LDA on r²SCAN+rVV10 geometries run on unsupported 6-cation-layer Hf0.5Zr0.5O2 (001) slab cleaved from the monoclinic P21/c phase, Hf and Zr in alternate planes, 2×1 cell, bare, doped with 2 La for Hf and 1 O vacancy per 53 Å² cell, dopants in the second cation layer at the face with the lower vacuum level before doping (remark: not checked against measurements; the doped film is only metastable) finished: La solution energy with hexagonal La2O3 as reactant and monoclinic HfO2 as product = 0.395 eV per La, vacuum-level shift on doping at the face where the level was initially higher minus that at the face where it was initially lower = 0.76 eV